PBE predicts that triclinic Al₃InP₂O₁₀ [P1] (remark: doubtful: it includes the strain energy of another functional's geometry) has a mixing enthalpy with respect to P-1 In₂PO₅ and P-1 Al₂PO₅ of -113.4 meV per atom.